Computed values

- PtAu5Zn8 (space group I-4): r²SCAN N_5d(EF) of Pt in states/(eV·Pt atom) 0.18, N_5d(EF) of Au in states/(eV·Au atom) 0.056, N_3d(EF) of Zn in states/(eV·Zn atom) 0.007
- ordered Hf0.5Zr1.5Sb (space group No. 115): r²SCAN N_5d(EF) of Hf in states/(eV·Hf atom) 0.73, N_4d(EF) of Zr in states/(eV·Zr atom) 0.83, N_5s(EF) of Sb in states/(eV·Sb atom) 0.009, N_5p(EF) of Sb in states/(eV·Sb atom) 0.072
- MgCo2IrC (space group P4/mmm): r²SCAN N_3d(EF) of Co in states/(eV·Co atom) 0.46, N_5d(EF) of Ir in states/(eV·Ir atom) 0.24, N_2p(EF) of C in states/(eV·C atom) 0.10
- Hf3Rh4Zn (space group R-3m): r²SCAN N_5d(EF) of Hf in states/(eV·Hf atom) 0.58, N_4d(EF) of Rh in states/(eV·Rh atom) 0.77, N_3d(EF) of Zn in states/(eV·Zn atom) 0.008
- Ni2InSn2 (space group Pmmn): r²SCAN N_3d(EF) of Ni in states/(eV·Ni atom) 0.32, N_5s(EF) of In in states/(eV·In atom) 0.080, N_5p(EF) of In in states/(eV·In atom) 0.13, N_5s(EF) of Sn in states/(eV·Sn atom) 0.081, N_5p(EF) of Sn in states/(eV·Sn atom) 0.17
- Nb2MnFe5B2 (space group P4/mbm): r²SCAN N_4d(EF) of Nb in states/(eV·Nb atom) 0.46, N_3d(EF) of Mn in states/(eV·Mn atom) 0.65, N_3d(EF) of Fe in states/(eV·Fe atom) 0.87, N_2p(EF) of B in states/(eV·B atom) 0.13
- CGaMoTi (space group No. 186): r²SCAN N_3d(EF) of Ti in states/(eV·Ti atom) 0.64, N_4d(EF) of Mo in states/(eV·Mo atom) 0.71, N_4s(EF) of Ga in states/(eV·Ga atom) 0.009, N_4p(EF) of Ga in states/(eV·Ga atom) 0.19, N_2p(EF) of C in states/(eV·C atom) 0.061
- Cu3Ga4InLa2 (space group No. 115): r²SCAN N_5d(EF) of La in states/(eV·La atom) 0.73, N_4f(EF) of La in states/(eV·La atom) 0.078, N_3d(EF) of Cu in states/(eV·Cu atom) 0.12, N_5s(EF) of In in states/(eV·In atom) 0.020, N_5p(EF) of In in states/(eV·In atom) 0.18, N_4s(EF) of Ga in states/(eV·Ga atom) 0.032